| compound | space group | theory | result |
|---|---|---|---|
| Ba$_{7}$Mn(BO$_{3}$)$_{6}$ | R$\bar{3}$ | r²SCAN+U shifted to the HSE06 gap | refractive index at 589 nm (across c) 1.89; refractive index at 589 nm (along c) 1.94 |
| Tl$_{3}$Mg$_{2}$SbS$_{6}$ | C2/m | r²SCAN shifted to the HSE06 gap | refractive index at 589 nm (at 31° from c) 3.00; refractive index at 589 nm (at 47° from a) 3.11; refractive index at 589 nm (along b) 3.11 |
| Ba$_{2}$Mn(AsO$_{4}$)$_{2}$ | P$\bar{1}$ | r²SCAN+U shifted to the HSE06 gap | refractive index at 589 nm (at 43° from c) 1.75; refractive index at 589 nm (at 27° from a) 1.81; refractive index at 589 nm (at 27° from b) 1.81 |
| PbPdUO$_{6}$ | P$\bar{3}$1c | r²SCAN shifted to the HSE06 gap | refractive index at 589 nm (across c) 2.88; refractive index at 589 nm (along c) 2.73 |
| KNiBr$_{3}$ | Pnma | r²SCAN+U+rVV10 shifted to the HSE06 gap | refractive index at 589 nm (along a) 1.97; refractive index at 589 nm (along b) 2.00; refractive index at 589 nm (along c) 1.96 |
| ordered Rb0.5K0.5InTe2 | I422 | r²SCAN+rVV10 shifted to the HSE06 gap | refractive index at 589 nm (across c) 2.80; refractive index at 589 nm (along c) 3.15 |
| niobyl phosphate | Pna2$_{1}$ | r²SCAN shifted to the HSE06 gap | refractive index at 589 nm (along a) 1.92; refractive index at 589 nm (along b) 1.94; refractive index at 589 nm (along c) 2.00 |
| K$_{2}$HfTiO$_{5}$ | Cmc2$_{1}$ | r²SCAN shifted to the HSE06 gap | refractive index at 589 nm (along a) 1.86; refractive index at 589 nm (along b) 1.88; refractive index at 589 nm (along c) 1.87 |
| ThRuH$_{6}$ | R$\bar{3}$m | r²SCAN shifted to the HSE06 gap | refractive index at 589 nm (across c) 2.92; refractive index at 589 nm (along c) 2.98 |
| RbMnInCl$_{4}$ | P2$_{1}$/m | r²SCAN+U+rVV10 shifted to the HSE06 gap | refractive index at 589 nm (at 40° from c) 1.89; refractive index at 589 nm (along b) 1.92; refractive index at 589 nm (at 15° from a) 1.95 |
| C$_{8}$H$_{8}$ClN$_{3}$O$_{5}$Ru | P$\bar{1}$ | r²SCAN+rVV10 shifted to the HSE06 gap | refractive index at 589 nm (at 40° from c) 1.79; refractive index at 589 nm (at 49° from b) 1.90; refractive index at 589 nm (at 36° from a) 2.09 |
| C$_{4}$H$_{14}$Cl$_{2}$N$_{2}$Pd | P2$_{1}$/c | r²SCAN+rVV10 shifted to the HSE06 gap | refractive index at 589 nm (along b) 1.68; refractive index at 589 nm (at 47° from c) 1.71; refractive index at 589 nm (at 37° from a) 1.78 |